Calculated properties

CaPuF6 (R-3m, No. 166) by r2SCAN+U => sizes of spin moments (with spin-orbit coupling, Pu) 3.35 μB, net spin moment (with spin-orbit coupling) 3.84 μB per formula unit
Y5Pt2In (I4/mcm, No. 140) by r²SCAN => mean Bader basin volume (Y) 18.8 Å³, mean Bader basin volume (Pt) 34.0 Å³, mean Bader basin volume (In) 45.3 Å³